MgZr3Pt2PdAl2 in Amm2, (1 1 0) surface, film thickness 6.9 Å | r2SCAN+SOC (remark: doubtful: it includes the strain energy of another functional's geometry) | specific surface energy: 1.88 J m⁻²
Ti2GaC MAX phase in P63/mmc | WC | density of states within about 0.4 eV of the Fermi energy: 0.390 states/eV per atom
Li2PbGeCl6 in R3 | PBEsol | mean atomic volume: 23.3 Å³ per atom
rubidium calcium chloride in P4/mbm, (1 0 1) surface, film thickness 6.5 Å | HSE06 | calculated band gap: 5.61 eV
VSe2 in P-6m2, sheet, 1 layer | SCAN+rVV10 | net magnetization: 0.33 μB per atom
Li2RaSiS4 in I-42m, (1 0 0) surface, film thickness 16.5 Å | PBEsol | specific surface energy: 0.47 J m⁻²
B4C2SeS in I-4 | HSE06 | mean atomic volume: 9.2 Å³ per atom
CsTe in Pbam | HSE06 | calculated band gap: 1.85 eV
CuF3 in C2/m | HSE06+D3 | highest spin moment of any atom: 1.190 μB
W3MoRu12 in Pmm2, neutral point defect V_Ru (site 2 of 8), 32 atoms per supercell, pure elements as reference | optPBE-vdW (remark: doubtful: it includes the strain energy of another functional's geometry) | E_form: 2.37 eV
ThOHCl in R-3m, two-dimensional (2D) nanosheet, thickness 1 layer | HSE06+D3(BJ) | calculated direct band gap: 5.576 eV | hole effective mass mh* harmonically averaged over directions: 1.284 m_0
Na2Li2V4SeS7 in Cm | MACE-MPA-0 (machine-learned potential) | heat of formation: -1.01 eV atom⁻¹